formula & space group & system & functional & remark & surface energy [J/m²] & observed \\
\hline
TiGeSi & Fdd2 & (010) surface, 10.8 Å film & RPBE & doubtful: it includes the strain energy of another functional's geometry & 1.50 & - \\
Pd2SiGe & Pmc21 & (010) surface, 6.2 Å film & BLYP & doubtful: it includes the strain energy of another functional's geometry & 0.90 & - \\
PbCa2F6 & P-3m1 & (10-10)-oriented surface, thickness t = 7.0 Å & SevenNet-0 (machine-learned potential) & - & 0.55 & - \\
ZrTiS2 & P4mm & (110) surface, 7.4 Å film & LDA & doubtful: it includes the strain energy of another functional's geometry & 0.89 & - \\
SiPb & P63mc & (11-20)-oriented surface, thickness t = 4.4 Å & PBE+D3(BJ) & doubtful: it includes the strain energy of another functional's geometry & 0.65 & - \\
K3AuGe4 & Pmmn & (100) surface, 6.6 Å film & r2SCAN & doubtful: it includes the strain energy of another functional's geometry & 0.31 & - \\
monoclinic ZrO2 & P21/c & (010)-oriented surface, thickness t = 5.2 Å & PET-MAD-S 1.6 (machine-learned potential) & - & 2.53 & ZrO2 (monoclinic, P21/c): mean surface energy 3.4 J/m² (surface enthalpy, anhydrous surface, averaged over facets, calorimetry on nanoparticles) \\
WTi5C6 & C2/m & (100) surface, 19.2 Å film & SevenNet-l3i5 (machine-learned potential) & - & 1.83 & - \\